First-principles data

| Compound | Symmetry | Case | Theory | Remark | Result |
|---|---|---|---|---|---|
| Cu2O(100) with 5.6 bridging OH per nm² (a model of copper's native oxide) | - | dicarbonyl(methylcyclopentadienyl)(nitrosyl)molybdenum adsorbed, 1.43 nm² cell | rev-vdW-DF2//r²SCAN+rVV10 | not checked against measurements | E_ads of the molecule (negative = bound) -0.72 eV |
| LiAg2Al | Fm-3m | J ⟂ [10-1] within the (111) surface plane, single crystal, Fuchs-Sondheimer-type diffuse surfaces with p = 0 | r²SCAN + a Boltzmann size-effect model | not checked against measurements; its bulk resistivity comes from a calculation that missed its lab check | resistivity at 295 K for a film thickness of 5 nm 13.4 micro-ohm cm; resistivity at 295 K for a film thickness of 10 nm 9.26 micro-ohm cm; resistivity at 295 K for a film thickness of 20 nm 6.95 micro-ohm cm |
| t-ZrO2 | - | interstitial B | DD-RSH-CAM | a lower state may be missing; this method missed its lab check | (-/3+) charge transition level above the VBM 5.58 eV; (-/3+) charge transition level below the CBM 1.09 eV |
| perovskite phase of LaErO3 | - | Pnma, cell relaxed at zero pressure, pseudocubic frame with a ≤ b ≤ c | r²SCAN+rVV10 | - | lattice constant a 4.195 Å; b lattice parameter 4.195 Å; unit cell parameter c 4.202 Å; volume per f.u. 73.91 Å³ |
| ferroelectric LiNbO3 | R3c | Ta on Nb's site | DD-RSH-CAM | the carriers may be the host's own; a charge may not be stable; a further charge may be stable | highest stable charge state 4 e |
| SH⁻ formation from gaseous SiCl2(SH) by electron-induced ion-pair dissociation, leaving SiCl2⁺ | - | - | r²SCAN-D4//ωB97X-D3(BJ) | not checked against measurements | thermochemical threshold at 0 K 9.39 eV |
| CuClBr → CuCl + Br (gas phase) | - | - | PBE0-D3(BJ)//ωB97X-D3(BJ) | not checked against measurements; the double hybrid and the other functionals disagree | D_0 2.33 eV |
| Sb-doped SnO2 (P42/mnm, 6.25% of Sn sites substituted, 1.7×10²¹ cm⁻³) | - | non-SOC calculation, ordered array of neutral impurities, host at its undoped r2SCAN lattice constants | LAK on r²SCAN geometries | the same calculation in HSE06 missed its lab check | electron optical mass parallel to c for the rigid-band host at equal carrier concentration 0.397 m0; in-plane (⊥ c) electron optical mass for the rigid-band host at equal carrier concentration 0.489 m0 |
| α-cristobalite SiO2(101) with 4.9 OCH3 per nm² | - | recoil ejection of CH3 from the surface, 6.186 eV of recoil energy imparted along the outward normal to the entire CH3 moiety, attached via 1 C–O bond with its C lying 1.02 Å beneath the topmost atom, 1.63 nm² simulation cell, 0 K, single run | r²SCAN molecular dynamics | - | PE gain (t = 6.09 fs) 1.21 eV; PE gain (t = 13.88 fs) 2.59 eV; PE gain (t = 23.36 fs) 3.79 eV; PE gain (t = 38.75 fs) 4.60 eV; PE gain (t = 65.75 fs) 4.92 eV; PE gain (t = 109.25 fs) 4.79 eV |
| Pt2Si3 | P63/mmc | r2SCAN structure | LAK | - | mean Fermi velocity vF 10.1 ×10⁵ m/s |
| clean Si-Co-Si trilayer-terminated CoSi2(111) | - | C atom (in CH3; bonded to 3 H, and to Si of the surface) of reacted AlMe2(OiPr) (split into C4H10AlO (on Co and Si) and CH3 (on Si)), adsorption density 0.91 nm⁻² | RPBE ΔSCF on r²SCAN+rVV10 geometries | not checked against measurements; other products may be lower | C 1s core-level shift (CLS) with respect to carbon bonded to 3 H and one Al in the free dimethylaluminium isopropoxide molecule, after adding the work function of the surface without the adsorbate -0.98 eV |
| polar o-Hf0.5Zr0.5O2 with 6.25% of the cations replaced by Sb and 1.56% of the O sites left vacant as compensation | - | relaxed lattice parameters and positions (zero stress), one Hf15Zr15Sb2O63 SQS, no configurational averaging | r2SCAN | not checked against measurements | calculated VBM–CBM gap (counting any defect levels) 2.6 eV |
| gas-phase reaction SiCl3(CH2CH2CH3) + Si(OCH3)(OSiH3)3 → Si(OSiH3)3(OSiCl2(CH2CH2CH3)) + CH3Cl | - | second reactant: a molecular model of a methoxy group; surface modeled: silica | ωB97X-D3(BJ) | - | activation entropy ΔS‡ at 298 K and 1 bar for the singlet pathway from isolated reactants -236.8 J/(mol K); ΔZPVE from the separated reactants to the singlet TS 0.0 kJ/mol |
| the intermediate in the aqueous cleavage of the Si-N bond of Si(SiH3)(NH2)2-NHSiH3 (a cluster model of silicon-rich nitride) by OH⁻ | - | 3 further explicit waters, etchant at 1 mol/L, associative path; at this point: adduct | ωB97M-V/SMD//B3LYP-D4 | - | Si-N WBO (bond to leaving group) 0.72; charge of the central Si in Knizia's intrinsic atomic orbital scheme 1.46 e; net atomic charge of the leaving N from IAO population analysis -1.16 e; Si-O WBO (newly formed bond) 0.48 |
| diamond cubic Si | Fd-3m | interstitial C next to interstitial F, charge 0, Cs symmetry | HSE06 at r²SCAN's lattice | - | d(F–Si) at the defect (64-atom host supercell, 1 k-point) 1.651 Å; mean C–Si distance over 2 neighbors of the defect C atom in a 64-site cell with one k-point 1.814 Å |
| amidinate ligand transfer to the Al/Rh-terminated RhAl(110) surface (AlH(Me-amd)* → AlH* + Me-amd*) | - | Me-amd: N,N'-dimethylacetamidinate | r²SCAN+rVV10//rev-vdW-DF2 | this method puts whole depositions too far uphill | energy of reaction with all species adsorbed separately 1.08 eV |